Task: estimate the r2SCAN-D4//ωB97X-D3(BJ) result for the gas-phase dissociative electron attachment e⁻ + TeH(NCO) → TeH⁻ + NCO (remark: not checked against measurements).
Answer: thermochemical threshold energy at 0 K 0.32 eV

Task: estimate the r2SCAN-D4//ωB97X-D3(BJ) result for the gas-phase ion-pair formation e⁻ + iPrOH → CH3CH(CH2)OH⁺ (rearranged) + H⁻ + e⁻ (parent molecule: isopropanol) (remark: not checked against measurements).
Answer: thermochemical threshold energy at 0 K 9.23 eV

Task: estimate the r2SCAN-D4//ωB97X-D3(BJ) result for the gas-phase electron-impact dissociative ionization IrO2(OH) + e⁻ → OH⁺ + IrO2 + 2e⁻ (remark: not checked against measurements).
Answer: thermochemical threshold energy at 0 K 16.86 eV

Task: estimate the ωB97M-V//ωB97X-D3(BJ) result for the gas-phase ion-pair formation e⁻ + SbMe2(NCO) → SbMe2⁺ + NCO⁻ + e⁻ (remark: not checked against measurements).
Answer: thermochemical threshold energy at 0 K 7.48 eV

Task: estimate the CCSD(T)//ωB97X-D3(BJ) result for the gas-phase ion-pair formation e⁻ + SiHClBr2 → SiClBr2⁺ + H⁻ + e⁻ (remark: not checked against measurements).
Answer: thermochemical threshold energy at 0 K 10.75 eV

Q: What does ωB97M-V//ωB97X-D3(BJ) give for SnI⁺ formation from gas-phase SnOI (e⁻ + SnOI → SnI⁺ + O + 2e⁻) (remark: not checked against measurements)?
A: The thermochemical threshold energy at 0 K is 10.36 eV.

Task: estimate the CCSD(T)//ωB97X-D3(BJ) result for dissociative electron capture by gaseous SiHF2I to give SiHF2⁻ and atomic iodine (remark: not checked against measurements).
Answer: thermochemical threshold energy at 0 K 1.62 eV

Task: estimate the CCSD(T)//ωB97X-D3(BJ) result for the gas-phase ion-pair formation e⁻ + GeHMe2 → GeHMe⁺ + CH3⁻ + e⁻ (remark: not checked against measurements).
Answer: thermochemical threshold energy at 0 K 10.52 eV

Q: What does ωB97M-V//ωB97X-D3(BJ) give for the gas-phase dissociative electron attachment e⁻ + Hf(SiMe3)(OMe)3 → Hf(OMe)3 + SiMe3⁻ (remark: not checked against measurements)?
A: The thermochemical threshold energy at 0 K is 1.96 eV.

Task: estimate the CCSD(T)//ωB97X-D3(BJ) result for dissociative electron attachment to gas-phase GeO(OH)2 yielding O⁻ and Ge(OH)2 (remark: not checked against measurements).
Answer: thermochemical threshold energy at 0 K 2.19 eV

Q: What does r2SCAN-D4//ωB97X-D3(BJ) give for the gas-phase ion-pair formation e⁻ + CF3CH=CF2 → CF3CCF2⁺ (rearranged) + H⁻ + e⁻ (parent molecule: 1,1,3,3,3-pentafluoropropene) (remark: not checked against measurements)?
A: The thermochemical threshold energy at 0 K is 11.77 eV.

Task: estimate the ωB97M-V//ωB97X-D3(BJ) result for the gas-phase dissociative electron attachment e⁻ + AlH(OiPr) → AlH + OiPr⁻ (remark: not checked against measurements).
Answer: thermochemical threshold energy at 0 K 1.59 eV

Q: What does r2SCAN-D4//ωB97X-D3(BJ) give for ion-pair production in the gas phase (e + GeClI → GeCl⁺ + I⁻ + e) (remark: not checked against measurements)?
A: The thermochemical threshold energy at 0 K is 7.31 eV.

Task: estimate the CCSD(T)//ωB97X-D3(BJ) result for the gas-phase dissociative ionization e⁻ + GeMe3(SiH3) → GeMe2(SiH3) + CH3⁺ + 2 e⁻ (remark: not checked against measurements).
Answer: thermochemical threshold energy at 0 K 13.13 eV

Q: What does PBE0-D3(BJ)//ωB97X-D3(BJ) give for dissociative electron attachment to gas-phase ReO2(NH2) yielding O⁻ and ReO(NH2) (remark: not checked against measurements)?
A: The thermochemical threshold energy at 0 K is 5.73 eV.

Q: What does PBE0-D3(BJ)//ωB97X-D3(BJ) give for dissociative electron ionisation of an isolated MoFCl2 molecule giving neutral MoCl2, F⁺ and 2 outgoing electrons (remark: not checked against measurements)?
A: The thermochemical threshold energy at 0 K is 22.55 eV.

Task: estimate the PBE0-D3(BJ)//ωB97X-D3(BJ) result for the gas-phase electron-impact dissociative ionization Fe(CO)2(NO)2 + e⁻ → NO⁺ + Fe(CO)2(NO) + 2e⁻ (remark: not checked against measurements).
Answer: thermochemical threshold energy at 0 K 11.42 eV

Task: estimate the ωB97M-V//ωB97X-D3(BJ) result for dissociative electron ionisation of an isolated CHFClBr molecule giving neutral CHClBr, F⁺ and 2 outgoing electrons.
Answer: thermochemical threshold energy at 0 K 22.07 eV

Task: estimate the B2GP-PLYP-D3(BJ)//ωB97X-D3(BJ) result for the gas-phase dissociative electron attachment e⁻ + SnHMe2 → SnHMe + CH3⁻ (remark: not checked against measurements).
Answer: thermochemical threshold energy at 0 K 1.69 eV

Q: What does PBE0-D3(BJ)//ωB97X-D3(BJ) give for RuCl2⁻ formation through loss of neutral NH2 in DEA to gaseous RuCl2(NH2) (remark: not checked against measurements)?
A: The thermochemical threshold energy at 0 K is -0.30 eV.

Task: estimate the B2GP-PLYP-D3(BJ)//ωB97X-D3(BJ) result for the gas-phase dissociative electron attachment e⁻ + AsH(iPr) → AsH + iPr⁻ (remark: not checked against measurements).
Answer: thermochemical threshold energy at 0 K 2.61 eV

Q: What does CCSD(T)//ωB97X-D3(BJ) give for the gas-phase dissociative ionization e⁻ + BCl(NEtMe) → BCl + NEtMe⁺ (rearranged) + 2 e⁻ (remark: not checked against measurements)?
A: The thermochemical threshold energy at 0 K is 8.76 eV.

Q: What does CCSD(T)//ωB97X-D3(BJ) give for ion-pair production in the gas phase (e + CHClI2 → CClI2⁺ + H⁻ + e) (remark: not checked against measurements)?
A: The thermochemical threshold energy at 0 K is 10.77 eV.

Task: estimate the ωB97M-V//ωB97X-D3(BJ) result for the gas-phase dissociative ionization e⁻ + Zn(NMe2)2 → Zn(NMe2)⁺ + NMe2 + 2 e⁻ (remark: not checked against measurements).
Answer: thermochemical threshold energy at 0 K 10.24 eV

Task: estimate the B2GP-PLYP-D3(BJ)//ωB97X-D3(BJ) result for ion-pair production in the gas phase (e + ClCO → CCl⁺ + O⁻ + e) (remark: not checked against measurements).
Answer: thermochemical threshold energy at 0 K 14.74 eV

Q: What does PBE0-D3(BJ)//ωB97X-D3(BJ) give for the gas-phase dissociative electron attachment e⁻ + LaCl3(NCMe) → LaCl2(NCMe)⁻ + Cl (NCMe: acetonitrile) (remark: not checked against measurements)?
A: The thermochemical threshold energy at 0 K is 3.10 eV.

Q: What does r2SCAN-D4//ωB97X-D3(BJ) give for the gas-phase dissociative ionization e⁻ + Ge(OEt)2 → Ge(OEt) + OEt⁺ (rearranged) + 2 e⁻ (remark: not checked against measurements)?
A: The thermochemical threshold energy at 0 K is 10.20 eV.

Task: estimate the PBE0-D3(BJ)//ωB97X-D3(BJ) result for the gas-phase dissociative electron attachment e⁻ + ZrCl4(thf) → ZrCl3(thf)⁻ + Cl (thf: tetrahydrofuran) (remark: not checked against measurements; a ground state's spin is unsure).
Answer: thermochemical threshold energy at 0 K 4.12 eV

Task: estimate the B2GP-PLYP-D3(BJ)//ωB97X-D3(BJ) result for the gas-phase dissociative ionization e⁻ + LaO(OH) → La(OH)⁺ + O + 2 e⁻ (remark: not checked against measurements).
Answer: thermochemical threshold energy at 0 K 12.56 eV

Task: estimate the CCSD(T)//ωB97X-D3(BJ) result for Mo(CO)⁻ formation through loss of neutral NH3 in DEA to gaseous Mo(CO)(NH3) (remark: not checked against measurements; a ground state's spin is unsure).
Answer: thermochemical threshold energy at 0 K 0.15 eV

Task: estimate the PBE0-D3(BJ)//ωB97X-D3(BJ) result for the gas-phase dissociative electron attachment e⁻ + C7F8 → C7F7 (SMILES F[C](F)c1c(F)c(F)c(F)c(F)c1F) + F⁻ (parent molecule: octafluorotoluene) (remark: not checked against measurements).
Answer: thermochemical threshold energy at 0 K 1.59 eV

Q: What does ωB97M-V//ωB97X-D3(BJ) give for the gas-phase dissociative ionization e⁻ + Hf(OMe)4(AsH3) → Hf(OMe)3(AsH3)⁺ + OCH3 + 2 e⁻ (remark: not checked against measurements)?
A: The thermochemical threshold energy at 0 K is 9.58 eV.